DFT results

Formula  Symmetry  System  Theory  Result  measured
tetragonal perovskite TiBaO₃  -  -  GGA-PBE  lattice constant a 3.996 Å; lattice constant c 4.227 Å; density 5.735 g/cm³; mean distance to the nearest neighbour 2.093 Å; shortest distance from Ti to its first shell of neighbours 1.815 Å; longest distance from Ti to its first shell of neighbours 2.009 Å  a = 3.99, c = 4.03 Å (tetragonal perovskite, 298 K, diffraction), density 6.02 g/cm³ (300 K)
monoclinic ordered Hf₀.₅Zr₀.₅TaO₄  Pm  uniaxial [100] strain of -3%  r²SCAN  lattice constant a 5.232 Å; lattice constant b 3.322 Å; lattice constant c 7.841 Å; density 9.605 g/cm³; mean distance to the nearest neighbour 2.062 Å; shortest distance from Hf to its first shell of neighbours 2.048 Å  -
orthorhombic Al₂LaCsGe₂  Pmm2  (001) biaxial strain, ε = +1.2%  GGA-PBE  lattice constant a 4.406 Å; lattice constant b 5.080 Å; lattice constant c 7.632 Å; density 4.579 g/cm³; mean distance to the nearest neighbour 2.830 Å; shortest distance from Al to its first shell of neighbours 2.440 Å  -
Ta5CN4  R-3m  at 4.5 GPa  GGA-PBEsol  lattice constant a 3.099 Å; lattice constant c 37.83 Å; density 15.40 g/cm³; mean distance to the nearest neighbour 2.174 Å; shortest distance from Ta to its first shell of neighbours 2.163 Å; longest distance from Ta to its first shell of neighbours 2.240 Å  -
VPtTe4  P2/m  -1.2% biaxial strain in the (001) plane  GGA-PBEsol  lattice constant a 5.632 Å; lattice constant b 3.782 Å; lattice constant c 6.934 Å; density 8.507 g/cm³; mean distance to the nearest neighbour 2.681 Å; shortest distance from V to its first shell of neighbours 2.683 Å  -
monoclinic ordered Ge₁.₅Si₁.₅N₄  Pm  (001) biaxial strain, ε = +0.75%  GGA-PBEsol  lattice constant a 7.881 Å; lattice constant b 3.016 Å; lattice constant c 7.808 Å; density 4.276 g/cm³; mean distance to the nearest neighbour 1.767 Å; shortest distance from Ge to its first shell of neighbours 1.813 Å  -
monoclinic ordered Ta₀.₅Nb₀.₅Al₃  C2/m  P = 4 GPa  GGA-PBEsol  lattice constant a 9.259 Å; lattice constant b 3.791 Å; lattice constant c 7.583 Å; density 5.959 g/cm³; mean distance to the nearest neighbour 2.679 Å; shortest distance from Al to its first shell of neighbours 2.677 Å  -
monoclinic ordered GaP₀.₂₅Sb₀.₇₅  Cm  -  GGA-PBEsol  lattice constant a 15.60 Å; lattice constant b 4.192 Å; lattice constant c 7.258 Å; density 5.332 g/cm³; mean distance to the nearest neighbour 2.508 Å; β of the conventional cell 117.6 °  -
orthorhombic NbTaS₅  Amm2  -  GGA-PBEsol  lattice constant a 4.726 Å; lattice constant b 4.858 Å; lattice constant c 14.52 Å; density 4.324 g/cm³; mean distance to the nearest neighbour 2.372 Å  -
orthorhombic ordered InP₀.₅As₀.₅  Pmn2₁  -  GGA-PBE  lattice constant a 4.283 Å; lattice constant b 8.584 Å; lattice constant c 6.052 Å; density 5.008 g/cm³; mean distance to the nearest neighbour 2.599 Å; shortest distance from In to its first shell of neighbours 2.579 Å  -
monoclinic VWO₄  P2₁/c  ferromagnetic (001) planes stacked antiferromagnetically  GGA-PBE  lattice constant a 5.569 Å; lattice constant b 4.758 Å; lattice constant c 5.589 Å; density 7.554 g/cm³; mean distance to the nearest neighbour 1.971 Å  -
monoclinic Ni₂Co₃Si₁₀  C2/m  uniaxial [001] strain of -1%  GGA-PBEsol  lattice constant a 6.534 Å; lattice constant b 3.779 Å; lattice constant c 15.39 Å; density 5.075 g/cm³; mean distance to the nearest neighbour 2.277 Å; shortest distance from Si to its first shell of neighbours 2.247 Å  -